Task: estimate the transition-state theory on optB88-vdW//r2SCAN+rVV10 result for the reaction Ru(dmbd)(CO)3 → RuC9H10O3* (in which its C bonds to the surface's O; Ru(dmbd)(CO)3 = tricarbonyl(2,3-dimethylbutadiene)ruthenium) on bare a-HfO2 (1.19 nm² surface unit cell, gas-phase pressure of 10 Pa) (remark: r2SCAN+rVV10 missed its lab check on sticking probabilities; one patch of a glass that a learned potential made; the product can fall back, so it assumes a further step that takes 1 s).
Answer: log10 of the net rate per site in s⁻¹ at 150 °C, ignoring competing reactions -1.4, log10 of the net rate per site in s⁻¹ at 250 °C, ignoring competing reactions -4.3, log10 of the net rate per site in s⁻¹ at 350 °C, ignoring competing reactions -6.4 and log10 of the net rate per site in s⁻¹ at 450 °C, ignoring competing reactions -7.8